With r2SCAN+rVV10, we obtain for Ba(O2)2(11-2) surface in C2/c a surface energy γ of 0.40 J/m².